Calculated properties

Q: What does r²SCAN give for breithauptite (NiSb) in P63/mmc?
A: The E_f is -0.26 eV atom⁻¹.
In the lab, NiSb (P63/mmc) shows a formation enthalpy of -66.2 kJ/mol (NiAs type, 298 K).

Q: What does GGA-PBE give for LiCaCu₄ in P6̄m2, No. 187?
A: The cell volume per atom is 15.7 A^3/atom.

Q: What does at 0 K, r²SCAN give for CaBAsO5 in P31?
A: The largest clamped electro-optic coefficient is 0.71 pm/V, the maximum clamped electro-optic figure of merit n³r is 3.7 pm/V and the maximum clamped n³r/ε (ε along the applied field) is 0.43 pm/V.

Task: estimate the r²SCAN+rVV10 result for Cs₃Sb₂I₆Cl₃ in P3m1, No. 156.
Answer: E_f -1.24 eV atom⁻¹